DFT results

Formula; Symmetry; Case; Method; Remark; Result
As2Ni2SrTi; R3m; at the lattice parameters of SrTiNi2Sb2; DFT-PBEsol; -; DOS near EF (about ±0.2 eV) 0.334 states/eV per atom
ordered PtS1.25Te0.5Se0.25; -; 2D sheet; DFT-PBE; doubtful; electron affinity (EA) 4.1 eV